Crystal	Case	Functional	Remark	⁷¹Ga quadrupole coupling constant (C_Q) [MHz]	Asymmetry parameter η of the electric field gradient tensor
amorphous Ga-Zn oxide (Ga:Zn = 1:5)	Ga atom (bonded to 5 O; to 4 O without the defect; 3.82 Å from the defect) at an O vacancy (charge +2; the missing O was bonded to 1 Ga and 3 Zn; nearest metals Ga at 2.0 Å, Zn at 2.1 Å, Zn at 2.6 Å, Zn at 2.7 Å and Ga at 3.2 Å)	r2SCAN	such values missed their lab check; a learned potential made the glass	8.3	0.54